Computed values

rhombohedral HfMnF6 (space group R-3) by hybrid DFT (HSE06) => magnetic moment 0.62 μB/atom
triclinic VN4 (space group P-1) by DFT (r2SCAN) (remark: not the ground state) => magnetic moment 0.45 μB/atom
rhombohedral Ni3Pd3Co (space group R3m) by DFT (PBEsol) => magnetic moment 0.65 μB/atom
rhombohedral Cr2TaNbC4 (space group R-3m) by DFT (PBEsol) => magnetic moment 0.39 μB/atom
orthorhombic ZnPt2Fe (space group Pmmm), parallel (FM) spin order by hybrid DFT (HSE06) => magnetic moment 0.98 μB/atom
orthorhombic CrAsSe (space group Pca21), ++−− spin pattern by HLE17 => magnetic moment 0.00 μB/atom
SrPtMnGe2 (space group I-4m2) by SCAN => magnetic moment 0.70 μB/atom
tetragonal Al3Ir2Mn (space group P4/mmm), -1.2% isotropic strain within the (110) plane by vdW-DF-cx => magnetic moment 0.26 μB/atom